DFT results

clean W(110), reaction [C2H5O]* + Hf(NMe2)4 → NMe2* + [C2H5O]Hf(NMe2)3 (Hf(NMe2)4 = tetrakis(dimethylamido)hafnium) at a full inhibitor layer of ethanol (bound by EtOH → C2H5O* + ½ H2; 6.7 per nm²), less one molecule per cell,, 1.48 nm² periodic slab model by optB88-vdW//r2SCAN+rVV10 (remark: not checked against measurements; from a constrained structure, not a true saddle; the reference layer relaxed to a lower form) → TS energy relative to separated reactants 2.87 eV
gaseous CoCl(tmeda)⁺, quartet, cation of: chloro(tetramethylethylenediamine)cobalt by ωB97X-D3(BJ) → cobalt–chlorine distance 2.099 angstrom, min. Co-N distance (centre to ligand) 2.043 angstrom, maximum centre-to-ligand Co–N distance 2.048 angstrom, minimum bond angle θ(Cl–Co–N) 135 °, maximum bond angle θ(Cl-Co-N) 136 °, N-Co-N bond angle 89 °
TaC (Fm-3m), randomly placed Ta vacancies, 12.0 per 100 lattice sites, or 24% of the Ta sites by GGA-PBEsol (remark: some light atoms bonded to each other) → density 11.5 g/cm3, ΔV/V_0 vs. the defect-free crystal with equal site count (uncertainty ≥ 0.5 percentage points) -1.9 %
zinc-blende ZnTe, nitrogen–hydrogen complex (N_Te–Hᵢ), charge 0, C3v symmetry, atom: the defect's H, with 1 N as neighbours by r²SCAN → largest eigenvalue of the on-site force-constant matrix (all other atoms held fixed) 38.9 eV/Å², self-force constant along the middle principal axis with the rest of the lattice frozen 2.56 eV/Å², self-force constant along the softest principal axis with the rest of the lattice frozen 2.55 eV/Å², ΔZPE (H − D, harmonic approximation) 86 meV
tetragonal IrO₂ (iridium dioxide) (P4₂/mnm, no. 136), copper incorporated on the oxygen sublattice (Cu_O), chemical potentials bounded by the elemental phases or spontaneous vacancy formation, competing compounds not considered by PBEsol on r2SCAN geometries (remark: not checked against measurements; a structure wasn't relaxed in its final electronic state) → solution energy of Cu under Ir-rich conditions, relative to bulk Cu 3.63 eV, solution energy of Cu under O-rich conditions, relative to bulk Cu 4.96 eV
aqueous species NbO(C₂H₄NO₂)(OH)₃⁻, distorted octahedral, singlet, ligand bound by 1 amine N and 1 carboxyl O; ligand, in any protonation state: glycinate by B3LYP-D4/C-PCM with no outer waters → highest harmonic vibrational frequency 3812 1/cm
(100) silicon with a 2×1 dimer reconstruction and every dimer atom singly F-terminated, etch step F2(g) → F (on a further Si and a further Si) + F (on the site's neighbour Si), with the surface's Si-Si parted (the first reaction of F2 near the C-Si back bond of (*Si)2(*SiF)CF; C in place of the reacting Si atom), lateral cell size: 1.18 nm² by rev-vdW-DF2//r2SCAN+rVV10 (remark: r2SCAN+rVV10 missed its lab check on barriers; another bond may react more easily) → E_act (adsorbed reactants → TS) 0.03 eV, barrier height relative to the separated reactants -0.07 eV, ΔE‡_rev 5.75 eV, overall activation energy (maximum energy increase from any state to any subsequent state) 0.03 eV
CoAl (Pm-3m), free-standing 0.8 nm thick (110) film, 4 atomic layers, with 8.9 N atoms/nm² adsorbed in an ordered layer on the top face by GGA-PBEsol (remark: not checked against measurements; the adsorbed layer is unstable against desorbing as molecules) → nitrogen adsorption energy ΔE_ads per adatom (referenced to ½ N₂, negative if favorable, without zero-point correction) 0.01 eV
diamond-cubic germanium (Fd-3m, no. 227), sulfur substitutional (S_Ge), μ_i = μ_i(pure element) for every species by r2SCAN with HSE06 band edges (remark: an unsure finite-size correction; not checked against measurements) → formation energy for E_F in the middle of the band gap 1.47 eV, most stable charge state with the Fermi level at midgap 1 e
the reaction SiH3OCH(CH2N(CH3)2)(CH3)* → SiH2OCH(CH2N(CH3)2)(CH3)* + H* on Ni/Si-terminated NiSi(111) by r2SCAN+rVV10//rev-vdW-DF2 (remark: the same calculation in rev-vdW-DF2 missed its lab check; the saddle has no imaginary mode on a rigid slab; it probably has a faster way to split; DFT didn't follow the whole path) → forward activation barrier from the adsorbed reactant 0.96 eV, transition-state energy referenced to the vapour-phase reactant -0.34 eV
gas-phase reaction BCl2(NHtBu) → BCl2(NH2) + Me2C=CH2 by PBE0-D3(BJ) (remark: not checked against measurements) → enthalpy change of the reaction at 298 K 68.9 kJ mol⁻¹, entropy of reaction at 298 K and 1 bar 180 J/(mol K)
gaseous SnH3(OiPr), name: trihydrido(isopropoxo)tin by PBE0-D3(BJ)//ωB97X-D3(BJ) (remark: not checked against measurements) → ionization energy without geometry relaxation 9.30 eV, AIE 8.72 eV, adiabatic EA 0.10 eV, vertical detachment energy of the anion 1.65 eV
gas-phase reaction Mo(CO)5 + C6H5OH → MoH(OC6H5)(CO)5, second reactant: a molecular model of a phenolic hydroxyl; surface modeled: an oxidised carbon mask, or a resist by transition-state theory with Eckart tunneling on ωB97M-V//ωB97X-D3(BJ) (remark: not checked against measurements) → log10 of the per-collision reaction probability at 100 °C in the high-pressure limit -16.6, log10 of the per-collision reaction probability at 200 °C in the high-pressure limit -14.3, log10 of the per-collision reaction probability at 300 °C in the high-pressure limit -12.9, log10 of the per-collision reaction probability at 400 °C in the high-pressure limit -11.8
an extra Sb atom in amorphous SiO2, charge +3, mean over cells' lowest sites by r²SCAN (remark: a learned potential made the glass) → Q_B(Sb) 2.09 e, N↑ − N↓ 0 μB
AlMe2Cl adsorbed on α-cristobalite SiO2(101) with 4.9 Cl per nm², adsorbed as the whole molecule, 0.61 per square nanometre by HSE06-D3//r2SCAN+rVV10 (remark: not checked against measurements; counts from the monomer, though the vapour can be largely dimers; at best metastable, as a reacted form is lower in r2SCAN+rVV10) → adsorption energy (negative if bound) -0.56 eV
gas-phase ligand exchange Ir(acac)(cod) + Si2H6 → IrH(cod) + CH3C(O)CHC(CH3)OSiH2SiH3, acac: acetylacetonate, cod: 1,5-cyclooctadiene by transition-state theory with Eckart tunneling on ωB97M-V//ωB97X-D3(BJ) (remark: not checked against measurements) → log₁₀[k_∞(100 °C)/(cm³ molec⁻¹ s⁻¹)] -29.7, log₁₀[k_∞(200 °C)/(cm³ molec⁻¹ s⁻¹)] -25.0, log₁₀[k_∞(300 °C)/(cm³ molec⁻¹ s⁻¹)] -22.4, log₁₀[k_∞(400 °C)/(cm³ molec⁻¹ s⁻¹)] -21.2